{"formula": "isolated Nb atom on substrate-free single-layer h-BN with a 21.8° misorientation tilt boundary of pentagons and heptagons having homonuclear B-B bonds", "xc": "r2SCAN+rVV10", "remark": "this method missed its lab check", "binding energy (at its deepest site, against the free atom, positive if bound) [eV]": 1.46, "energy relative to the free atom (at the transition state for passing through) [eV]": 1.32, "energy relative to bulk Nb (at its deepest site) [eV]": 5.30, "energy relative to bulk Nb (at the transition state for passing through) [eV]": 8.08, "energy relative to an adatom on the pristine sheet (at its deepest site) [eV]": -0.53, "energy relative to an adatom on the pristine sheet (at the transition state for passing through) [eV]": 2.25}
{"formula": "one Cs atom on free-standing pristine monolayer 1H-TaS2", "xc": "RPBE on rev-vdW-DF2 geometries", "remark": "the same calculation in r2SCAN+rVV10 missed its lab check", "binding energy (at its deepest site, against the free atom, positive if bound) [eV]": 3.13, "energy relative to the free atom (at the transition state for passing through) [eV]": 9.81}
{"formula": "single Ir atom on freestanding 1T-PtSe2 monolayer with two Se vacancies at nearest sites on opposite faces", "xc": "HSE06+rVV10 on r2SCAN+rVV10 geometries", "remark": "the same calculation in r2SCAN+rVV10 missed its lab check; a lower state that displaces an atom of the sheet isn't counted", "binding energy (at its deepest site, against the free atom, positive if bound) [eV]": 5.70, "energy relative to an adatom on the pristine sheet (at its deepest site) [eV]": -2.32}
{"formula": "single W atom on freestanding 1T-SnS2 monolayer with two S vacancies at nearest sites on opposite faces", "xc": "r2SCAN+rVV10", "remark": "this method missed its lab check; a lower state that displaces an atom of the sheet isn't counted", "binding energy (at its deepest site, against the free atom, positive if bound) [eV]": 6.61, "energy relative to bulk W (at its deepest site) [eV]": 1.75, "energy relative to an adatom on the pristine sheet (at its deepest site) [eV]": -1.54}
{"formula": "Cu", "sg": "Fm-3m", "case": "complex of an interstitial B atom and a substitutional Cl_Cu defect, 108-atom host supercell", "xc": "r2SCAN", "remark": "not checked against measurements; the lone B has another site of nearly the same energy", "binding energy (of the most stable configuration found, positive if they attract) [eV]": 0.144}
{"formula": "one tungsten atom on a suspended hexagonal BN single layer with a four-atom nanopore centred on a missing N site, its three neighbours also missing", "xc": "HSE06+rVV10 on r2SCAN+rVV10 geometries", "remark": "the same calculation in r2SCAN+rVV10 missed its lab check", "binding energy (at its deepest site, against the free atom, positive if bound) [eV]": 11.71, "energy relative to the free atom (at the transition state for passing through) [eV]": -11.64, "energy relative to an adatom on the pristine sheet (at its deepest site) [eV]": -11.38, "energy relative to an adatom on the pristine sheet (at the transition state for passing through) [eV]": -11.31}
{"formula": "one Ti atom on defect-free freestanding single-layer 1H-WS2", "xc": "r2SCAN+rVV10", "remark": "this method missed its lab check; a lower state that displaces an atom of the sheet isn't counted", "binding energy (at its deepest site, against the free atom, positive if bound) [eV]": 1.87, "energy relative to bulk Ti (at its deepest site) [eV]": 3.00}
{"formula": "one bismuth atom on an unsupported 1H-phase WSe2 monolayer with one selenium vacancy on the upper side", "xc": "r2SCAN+rVV10", "remark": "this method missed its lab check", "binding energy (at its deepest site, against the free atom, positive if bound) [eV]": 2.84, "energy relative to the free atom (at the transition state for passing through) [eV]": 4.84, "energy relative to bulk Bi (at its deepest site) [eV]": -0.30, "energy relative to bulk Bi (at the transition state for passing through) [eV]": 7.39, "energy relative to an adatom on the pristine sheet (at its deepest site) [eV]": -2.55, "energy relative to an adatom on the pristine sheet (at the transition state for passing through) [eV]": 5.13}